Q: What does r²SCAN give for Al4Si3O12 [Pmma]?
A: The highest principal lattice thermal conductivity (LTC) at 300 K from an r2SCAN phonon BTE calculation is 30.20 W m-1 K-1.

Q: What does r²SCAN give for AlSi4C4N [R3m] (temperature: 300)?
A: The highest principal lattice thermal conductivity (LTC) at 300 K from an r2SCAN phonon BTE calculation is 332.36 W m-1 K-1, the average lattice thermal conductivity κL at 300 K without isotope scattering (Boltzmann transport equation, r2SCAN) is 305.40 W m-1 K-1, the 4-phonon to total scattering rate ratio for heat-carrying modes (phonon BTE, r2SCAN, 300 K) is 1.3 %, the phonon mean free path at 50% cumulative lattice thermal conductivity at 300 K (BTE, r2SCAN) is 488.1 nm, the a-axis lattice thermal conductivity at 300 K (r2SCAN, phonon BTE) is 332.36 W m-1 K-1 and the r2SCAN lattice thermal conductivity κL in the b direction at 300 K from the phonon Boltzmann equation is 332.36 W m-1 K-1.